DFT results

AlAu (space group P-6m2), Sn at the Al position (SnAl), 1 in 12 / DFT (PBEsol) (remark: doubtful) / energy of substitution: 0.79 eV
BiLiSe4Sn2 (space group P2/m), Zn at the Bi position (ZnBi), 1 in 4 / PET-OMAD-S (machine-learned potential) / energy of substitution: 0.06 eV
Ag2Ca3Ge4 (space group C2/m), Sb at the Ge position (SbGe) (3-fold site), 1 in 12 / r2SCAN meta-GGA / energy of substitution: -0.29 eV
Ga6NP2As3 (space group Pm), O substituting for N, 1 in 4 / r2SCAN+rVV10 (remark: doubtful) / energy of substitution: -2.49 eV
Ge5Si (space group R32), P substituting for Si, 1 in 8 / DFT (PBEsol) / energy of substitution: 0.36 eV
WC-type HfS (space group P-6m2), Br substituting for S, 1 in 18 / mBEEF (remark: doubtful: it includes the strain energy of another functional's geometry) / energy of substitution: 3.30 eV
Al4Bi2O9 (space group Pbam), H at the O position (HO) (site 3 of 4), 1 in 18 / HSE06 hybrid DFT (remark: doubtful: it includes the strain energy of another functional's geometry) / energy of substitution: 6.11 eV
monoclinic As2Se3 (space group P21/c), Te at the Se position (TeSe) (site 1 of 3), 1 in 24 / r2SCAN+SOC (remark: doubtful: it includes the strain energy of another functional's geometry) / energy of substitution: 0.40 eV
Al2N7Sc2Y3 (space group C2/m), As at the N position (AsN) (next to 3 Al and 3 Y), 1 in 21 / MS-B86bl (remark: doubtful: it includes the strain energy of another functional's geometry) / energy of substitution: 2.40 eV
SrGa2Te4 (space group Cccm), Ag substituting for Sr, 1 in 4 / DFT (PBEsol) / energy of substitution: 4.43 eV
InNi4Zr (space group F-43m), Co at the Ni position (CoNi), 1 in 16 / r2SCAN meta-GGA / energy of substitution: 0.52 eV
Cr3SiZr2 (space group P63/mmc), Ti at the Cr position (TiCr), 1 in 18 / r2SCAN+rVV10 / energy of substitution: 0.19 eV